Calculated properties

With DFT-r2SCAN, we obtain for BaPtAu (space group P-6m2) a K<sub>0</sub> of 66 GPa. With DFT-r2SCAN, we obtain for the (230) surface of Zn3WN4 (space group Pmn21) an E<sub>surf</sub> of 1.07 J m⁻². Calculations on Cu<sub>2</sub>O (space group Fm-3m) with DFT-r2SCAN yield a formation energy of 0.06 eV per atom. When Cu2O (Pn-3m) is measured, the formation enthalpy is -170 kJ/mol (298 K). With DFT-r2SCAN, we obtain for BaHf4N6 (space group Cmcm) a formation energy of -1.76 eV per atom. With DFT-r2SCAN, we obtain for Vac<sub>O</sub>[0] in MgKBO<sub>3</sub> (space group P2<sub>1</sub>3) a M<sub>tot</sub>(with vacancy) − M<sub>tot</sub>(pristine) of 0.00 Bohr magnetons. Calculations on Mo<sub>2</sub>InCuO<sub>8</sub> (space group C2/c) (carriers: electrons) with HSE06 with spin-orbit coupling where it matters, over all directions yield a CBM effective mass of 1.74 m_0. With DFT-r2SCAN, we obtain for NiMo<sub>2</sub>As (space group C2/m) a K<sub>0</sub> of 234 GPa. With DFT-r2SCAN, we obtain for Ir<sub>2</sub>LaB<sub>2</sub> (space group Fddd) a formation energy of -0.85 eV per atom. With DFT-r2SCAN, we obtain for GaCuCa<sub>2</sub> (space group P2<sub>1</sub>/m) a theoretical density of 3.52 g/cm3, an E<sub>hull</sub> (compound itself excluded from the hull) of 31 meV per atom, an atomization energy per atom of 3.03 eV per atom and a DOS(E<sub>F</sub>) of 0.50 per eV per atom. With r2SCAN+rVV10, we obtain for Au<sub>6</sub>Rb<sub>4</sub>Se<sub>3</sub>S<sub>2</sub> (space group P-62c) a theoretical E<sub>g</sub> (direct) of 1.75 eV. With DFT-r2SCAN, we obtain for half-Heusler PdMnSb a ΔE for the lowest-energy site swap of two unlike atoms of 1.71 eV. Calculations on Ca<sub>2</sub>Ge<sub>3</sub>O<sub>8</sub> (space group C2/m) with a fit to the RPA's screening (on r2SCAN's bands) yield an inverse screening length of 1.44 Å⁻¹.